With r²SCAN, we obtain for a Sb-for-Ge substitution (Sb$_{\mathrm{Ge}}$) (site 4 of 6) in monoclinic SnGe$_{11}$ (C2, No. 5) (on 1 of 22 sublattice sites) a lattice constant a of 8.636 Å, a lattice constant b of 8.672 Å, a lattice constant c of 7.097 Å, a mean distance from the doped site to its 4 nearest neighbours of 2.746 Å and a change in volume per atom of 2.386 %. Calculations on a Pt-for-Au substitution (Pt$_{\mathrm{Au}}$) (10-fold site) in rhombohedral Au$_2$CuSn (R3m, No. 160) (on 1 of 16 sublattice sites) with PET-MAD-S 1.6 (machine-learned potential) yield a substitution energy of -0.6 eV. Calculations on a (010)-oriented orthorhombic GdSeO$_3$Cl surface (Pnma, No. 62) (3.5 Å thick film) with HISS yield a largest spin moment on one atom of 6.907 μB. With PBEsol, we obtain for a (010)-oriented monoclinic BaCuCrTe$_3$ surface (P2$_1$/m, No. 11) (8.4 Å thick film) a surface energy of 0.5 J/m². Calculations on rhombohedral ordered Zn$_{0.75}$Cd$_{0.25}$O$_2$ (R$\bar{3}$, No. 148) with r²SCAN yield a hole mass (harmonic mean over directions) of 1.156 m_e. Calculations on a Cd-for-Ga substitution (Cd$_{\mathrm{Ga}}$) (site 2 of 4) in monoclinic ordered Ga$_{0.5}$Al$_{0.5}$As$_{0.125}$Sb$_{0.875}$ (Cm, No. 8) (8.33% Cd doping) with r²SCAN yield a lattice constant a of 14.30 Å, a lattice constant b of 4.329 Å, a lattice constant c of 14.96 Å, a mean distance from the doped site to its 4 nearest neighbours of 2.748 Å and a change in volume per atom of 0.634 %. Calculations on a (100)-oriented orthorhombic V$_2$Ni$_3$ surface (Cmcm, No. 63) (6.3 Å thick film) with PBEsol yield a work function of 5.0 eV. With HSE06, we obtain for a (100)-oriented monoclinic GaTaO$_4$ surface (C2/m, No. 12) (12.0 Å thick film) a surface energy of 1.8 J/m². With vdW-DF-cx, we obtain for the (001) surface of layered perovskite Sr2RuO4 (I4/mmm) (12.7 Å film) (remark: doubtful: it includes the strain energy of another functional's geometry) a surface energy of 0.9 J/m². With r²SCAN, we obtain for a (100)-oriented orthorhombic CsRb$_2$MgBr$_5$ surface (Immm, No. 71) (7.9 Å thick film) an ionization potential of 5.3 eV. With r2SCAN+rVV10, we obtain for Co2Pt2Ni5 (C2/m) (remark: doubtful: it includes the strain energy of another functional's geometry) a formation energy of -0.1 eV per atom. With PBEsol+SOC, we obtain for a (11$\bar{2}$0)-oriented rhombohedral Fe$_3$Ga$_2$ surface (R$\bar{3}$m, No. 166) (4.0 Å thick film) a net magnetic moment of 1.4 μB per atom. Calculations on Ge5SiC2 (Pm) with r²SCAN yield a lattice constant a of 5.988 Å, a lattice constant b of 3.591 Å, a lattice constant c of 6.373 Å, a density of 5.032 g/cm³, a mean distance to the nearest neighbour of 2.007 Å and a β of the conventional cell of 90.57 °. With mBEEF, we obtain for a Cd-for-Au substitution (Cd$_{\mathrm{Au}}$) in hexagonal SrAu$_2$Ga (P6$_3$/mmc, No. 194) (on 1 of 16 sublattice sites) a density of states within about 0.4 eV of the Fermi level of 0.440 states/eV per atom. With r²SCAN, we obtain for a (100)-oriented C49 HfGe$_2$ surface (5.7 Å thick film) (remark: doubtful: the cell's symmetry or starting geometry may have kept it from a lower structure) a work function of 4.5 eV. With PET-OMAD-S (machine-learned potential), we obtain for monoclinic K$_3$Sb$_2$ (C2/c, No. 15) a bulk modulus of 15 GPa. With EV93, we obtain for Pb8Se5STe2 (F222) (remark: doubtful) a hole mass (harmonic mean over directions) of 0.135 m_e. With HSE03, we obtain for a Ni-for-Si substitution (Ni$_{\mathrm{Si}}$) in trigonal TiSi$_2$ (P3$_2$12, No. 153) (on 1 of 18 sublattice sites) a density of states within about 0.4 eV of the Fermi level of 0.432 states/eV per atom. With rev-vdW-DF2, we obtain for a Si-for-Al substitution (Si$_{\mathrm{Al}}$) in orthorhombic AuAlS$_2$ (Ibam, No. 72) (on 1 of 8 sublattice sites) a substitution energy of 2.9 eV. Calculations on tetragonal CaCuBi (P4/nmm, No. 129) with HSE06 (remark: doubtful: it includes the strain energy of another functional's geometry) yield a formation energy of -0.6 eV per atom. Calculations on the (111) surface of CoPt3 (Pm-3m) (8.8 Å film) with optB88-vdW (remark: doubtful: it includes the strain energy of another functional's geometry) yield a surface energy of 2.0 J/m². Calculations on the (010) surface of Co2P2O7 (P21/c) (9.7 Å film) with PBEsol (remark: not the ground state) yield a largest spin moment on one atom of 2.532 μB. Calculations on BaPtZn (P63/mmc) with PET-OMat-S (machine-learned potential) yield a volume of 27 Å³ per atom. Calculations on cubic YbPb$_3$ (Pm$\bar{3}$m, No. 221) with HISS+SOC (remark: doubtful) yield a mean Fermi velocity of 5.400 10⁵ m/s.